First-principles data

rev-vdW-DF2 with HSE06 band edges run on In3AlAs4 in P-43m, Cd on Al's site, an ordered alloy, with the pure elements as reservoirs (remark: not checked against measurements) finished: energy of defect formation with the Fermi level at the gap centre = 1.36 eV, favored charge state for the Fermi level at the gap center = -1 e
HSE06 run on rock-salt PbSe in Fm-3m, Ga on Pb's site, with the pure elements as reservoirs (remark: not checked against measurements) finished: energy of defect formation with the Fermi level at the gap centre = 0.54 eV, favored charge state for the Fermi level at the gap center = 1 e, charge-state +1 formation energy (E_F at the VB maximum) = 0.18 eV, charge-state -1 formation energy (E_F at the VB maximum) = 1.14 eV
r²SCAN+rVV10 with HSE06 band edges run on stibnite antimony trisulfide, point defect Zn_i, chemical potentials referenced to the elemental phases (remark: a lower state may be missing; not checked against measurements) finished: energy of defect formation with the Fermi level at the gap centre = -0.55 eV, favored charge state for the Fermi level at the gap center = 2 e
rev-vdW-DF2 with HSE06 band edges run on zircon (ZrSiO4), point defect Fe_Si, chemical potentials referenced to the elemental phases (remark: not checked against measurements) finished: energy of defect formation with the Fermi level at the gap centre = 5.71 eV, favored charge state for the Fermi level at the gap center = -1 e
r²SCAN+rVV10 with HSE06 band edges run on ordered Mg0.5Zn0.5Se in P-4m2, tetragonal, point defect B_i, atomically ordered alloy, each species in equilibrium with its pure elemental phase (remark: a lower state may be missing; not checked against measurements) finished: energy of defect formation with the Fermi level at the gap centre = 3.73 eV, favored charge state for the Fermi level at the gap center = 1 e
rev-vdW-DF2 with HSE06 band edges run on ordered Mg0.5Zn0.5O in Pmc2_1, orthorhombic, point defect Sb_Mg, atomically ordered alloy, each species in equilibrium with its pure elemental phase (remark: not checked against measurements) finished: energy of defect formation with the Fermi level at the gap centre = 4.02 eV, favored charge state for the Fermi level at the gap center = 1 e
r²SCAN with HSE06 band edges run on body-centered tetragonal niobium dioxide in I4_1/a, tetragonal, point defect P_O, 16f site, CN = 3 (Nb), mean bond length 2.04 Å, with elemental-phase reservoirs (remark: a lower state may be missing; not checked against measurements) finished: energy of defect formation with the Fermi level at the gap centre = 6.12 eV, favored charge state for the Fermi level at the gap center = 1 e
HSE06 run on ordered ZnSe0.25S0.75 in P-43m, cubic, point defect Mg_i, atomically ordered alloy, each species in equilibrium with its pure elemental phase (remark: a lower state may be missing; not checked against measurements) finished: energy of defect formation with the Fermi level at the gap centre = 0.70 eV, favored charge state for the Fermi level at the gap center = 2 e, charge-state +2 formation energy (E_F at the VB maximum) = -2.34 eV
HSE06 run on wurtzite CdS in P63mc, Ca on Cd's site, with the pure elements as reservoirs (remark: not checked against measurements) finished: energy of defect formation with the Fermi level at the gap centre = -2.39 eV, favored charge state for the Fermi level at the gap center = 0.00 e, charge-state 0 formation energy (E_F at the VB maximum) = -2.39 eV
rev-vdW-DF2 with HSE06 band edges run on Si2CN4 in Aea2, interstitial Ti, with the pure elements as reservoirs (remark: a lower state may be missing; not checked against measurements) finished: energy of defect formation with the Fermi level at the gap centre = 0.44 eV, favored charge state for the Fermi level at the gap center = 0.00 e
HSE06 run on 2H-molybdenum diselenide in P6_3/mmc, hexagonal, point defect Te_Se, chemical potentials referenced to the elemental phases (remark: not checked against measurements) finished: energy of defect formation with the Fermi level at the gap centre = 0.73 eV, favored charge state for the Fermi level at the gap center = 0.00 e, charge-state 0 formation energy (E_F at the VB maximum) = 0.73 eV
r²SCAN with HSE06 band edges run on B-niobium pentoxide, point defect Ce_Nb, chemical potentials referenced to the elemental phases (remark: not checked against measurements) finished: energy of defect formation with the Fermi level at the gap centre = 0.24 eV, favored charge state for the Fermi level at the gap center = -1 e
r²SCAN with HSE06 band edges run on o-hafnium oxide in Pca2_1, orthorhombic, point defect Fe_i, chemical potentials referenced to the elemental phases (remark: a lower state may be missing; not checked against measurements) finished: energy of defect formation with the Fermi level at the gap centre = 3.65 eV, favored charge state for the Fermi level at the gap center = 2 e
HSE06 run on galena (PbS) in Fm-3m, Ga on Pb's site, with the pure elements as reservoirs (remark: not checked against measurements) finished: energy of defect formation with the Fermi level at the gap centre = 0.16 eV, favored charge state for the Fermi level at the gap center = 1 e, charge-state +1 formation energy (E_F at the VB maximum) = -0.24 eV, charge-state -1 formation energy (E_F at the VB maximum) = 1.19 eV
HSE06 run on tetragonal perovskite barium titanate, point defect Cd_Ba, chemical potentials referenced to the elemental phases (remark: the perfect host is probably unstable at 0 K; not checked against measurements) finished: energy of defect formation with the Fermi level at the gap centre = 5.02 eV, favored charge state for the Fermi level at the gap center = 0.00 e, charge-state +2 formation energy (E_F at the VB maximum) = 3.70 eV, charge-state 0 formation energy (E_F at the VB maximum) = 5.02 eV
HSE06 run on Pb2ZrTiO6 in R3m, Er on Pb's site, on the 3a site with 9 O neighbours at a mean 2.77 Å, with the pure elements as reservoirs (remark: the guest's 4f shell is frozen; not checked against measurements) finished: energy of defect formation with the Fermi level at the gap centre = -5.44 eV, favored charge state for the Fermi level at the gap center = 1 e, charge-state +1 formation energy (E_F at the VB maximum) = -7.40 eV, charge-state 0 formation energy (E_F at the VB maximum) = -4.25 eV
rev-vdW-DF2 with HSE06 band edges run on paraguanajuatite (bismuth selenide), point defect Fe_i, chemical potentials referenced to the elemental phases (remark: a lower state may be missing; not checked against measurements) finished: energy of defect formation with the Fermi level at the gap centre = 0.65 eV, favored charge state for the Fermi level at the gap center = 3 e
r²SCAN+rVV10 with HSE06 band edges run on BiSbTe3 in P2/m, monoclinic, point defect Y_Sb, atomically ordered alloy, each species in equilibrium with its pure elemental phase (remark: an unsure finite-size correction; not checked against measurements) finished: energy of defect formation with the Fermi level at the gap centre = -3.66 eV, favored charge state for the Fermi level at the gap center = 0.00 e
rev-vdW-DF2 with HSE06 band edges run on Al8SbAs7 in F-43m, Bi on As's site, an ordered alloy, on the 4b site with 4 Al neighbours at a mean 2.48 Å, with the pure elements as reservoirs (remark: not checked against measurements) finished: energy of defect formation with the Fermi level at the gap centre = 1.53 eV, favored charge state for the Fermi level at the gap center = 0.00 e
r²SCAN with HSE06 band edges run on ordered Ga0.25Al0.75P in P-43m, cubic, point defect Ru_Al, atomically ordered alloy, each species in equilibrium with its pure elemental phase (remark: not checked against measurements) finished: energy of defect formation with the Fermi level at the gap centre = 2.60 eV, favored charge state for the Fermi level at the gap center = 1 e
HSE06 run on Al7BN8 in Cm, monoclinic, point defect Co_B, atomically ordered alloy, each species in equilibrium with its pure elemental phase (remark: a hybrid suits this metal reservoir poorly; not checked against measurements) finished: energy of defect formation with the Fermi level at the gap centre = 0.16 eV, favored charge state for the Fermi level at the gap center = -1 e, charge-state +1 formation energy (E_F at the VB maximum) = 0.88 eV, charge-state 0 formation energy (E_F at the VB maximum) = 1.10 eV, charge-state -1 formation energy (E_F at the VB maximum) = 2.69 eV, charge-state -2 formation energy (E_F at the VB maximum) = 7.57 eV
r²SCAN with HSE06 band edges run on CuAu-ordered Ga0.5Al0.5As, point defect Fe_Al, atomically ordered alloy, each species in equilibrium with its pure elemental phase (remark: not checked against measurements) finished: energy of defect formation with the Fermi level at the gap centre = 1.97 eV, favored charge state for the Fermi level at the gap center = -1 e
r²SCAN+rVV10 with HSE06 band edges run on ordered GeSe0.75S0.25 in P-1, triclinic, point defect Sn_Ge, ordered alloy, Wyckoff position 2i, coordination 1 S + 2 Se, d_avg = 2.53 Å, Δμ = 0 relative to the pure elements (remark: not checked against measurements) finished: energy of defect formation with the Fermi level at the gap centre = -0.50 eV, favored charge state for the Fermi level at the gap center = 0.00 e
HSE06 run on rutile GeO2 in P42/mnm, Cd on Ge's site, with the pure elements as reservoirs (remark: not checked against measurements) finished: energy of defect formation with the Fermi level at the gap centre = 5.82 eV, favored charge state for the Fermi level at the gap center = -2 e, charge-state 0 formation energy (E_F at the VB maximum) = 7.44 eV, charge-state -1 formation energy (E_F at the VB maximum) = 8.15 eV, charge-state -2 formation energy (E_F at the VB maximum) = 9.60 eV